crystal  symmetry  case  method  remark  formation enthalpy [eV per atom]
Pb4Cd2Se5Te  P-3m1  -  rVV10  -  -0.52
monoclinic CuMn2Se4  C2/m  -  DFT-LDA  doubtful: it includes the strain energy of another functional's geometry  -0.19
orthorhombic SiPdGe  Pnma  -  GGA-PBEsol  -  -0.22
cubic Hf5SnN8  F-43m  -  PET-OMAD-S (machine-learned potential)  -  -1.48
Ga2Al2BAs5  P1  P1 order with 53% unlike pairs  HSE  -  -0.37
LaPtSbO6  P-31c  -  HSE  -  -1.88
monoclinic Ca4Mg2As2BiSb  Cm  -  r²SCAN  -  -1.12
monoclinic Cd3AsCl3  Pm  -  r²SCAN  -  -0.91
tetragonal Sr2IrPt3Al4  P-4m2  -  DFT-LDA  doubtful: it includes the strain energy of another functional's geometry  -0.91
orthorhombic ScPb2NbO6  Amm2  -  MACE-MPA-0 (machine-learned potential)  -  -2.41
rhombohedral Sr3CdPtO6  R-3c  -  r²SCAN  doubtful: it includes the strain energy of another functional's geometry  -2.23
hexagonal RbErS2  P6_3/mmc  -  GGA-PBEsol  -  -1.81
BaMoW2Se3  P21/m  -  r²SCAN  -  -0.81
triclinic WTa2  P-1  -  PET-MAD-S 1.6 (machine-learned potential)  -  -0.05
orthorhombic RuIn2  Fddd  -  MACE-MPA-0 (machine-learned potential)  -  0.08
tetragonal Pd4Zn3Al  I4/mmm  -  MACE-MPA-0 (machine-learned potential)  doubtful: it relaxed to a cell whose proportions differ from the given one's by over 8%  -0.65
tetragonal LiCd2ScTe4  I-42m  -  GGA-PBEsol  -  -0.66
cubic Co4CuIn  F-43m  -  MS-PBEl  doubtful: it includes the strain energy of another functional's geometry  0.15
monoclinic La2Mo2C3  C2/m  -  PET-MAD-S 1.6 (machine-learned potential)  -  -0.29
MnGeS4  C2/m  -  r²SCAN+rVV10  -  -0.63
rhombohedral Ga2SnI6  R3  -  r²SCAN+D3(BJ)  -  -0.78
trigonal In2Ga3Al3Sb8  P3m1  -  r²SCAN  -  -0.22
orthorhombic Sn6AlGaN2  Amm2  -  r²SCAN  -  0.44
cubic IrIn4  Im-3m  -  DFT-LDA  -  -0.03
orthorhombic HfIrNi  Cmcm  -  HSE  -  -0.71
Pd7AlGe2  I4/mmm  -  GGA-PBEsol  -  -0.57
tetragonal Co4STe3  P4mm  -  SevenNet-l3i5 (machine-learned potential)  doubtful: it includes the strain energy of another functional's geometry  -0.24
cubic CaTiIrAl  F-43m  -  r²SCAN  -  -0.49
Ni3Zn3Ga2  Pmmm  -  r²SCAN+rVV10  -  -0.23
tetragonal Ga4NPAs2  P-4m2  -  MACE-MPA-0 (machine-learned potential)  -  -0.24
CuNi5Sb2  I4/mmm  -  GGA-PBEsol  -  -0.13
triclinic C12H12Br12  P-1  -  rVV10  -  -0.12